Simulation summary

TiAl3 (titanium trialuminide) (I4/mmm, tetragonal), Ar bound to the Ti vacancy, Ar coordinated by 12 Al, vacancy formation energy included, Ar referenced to Ar gas and removed Ti to elemental Ti
functional: r2SCAN
remark: not checked against measurements
energy of solution ΔE_sol (ZPE not included): 7.75 eV
solution energy E_sol including zero-point energy: 7.78 eV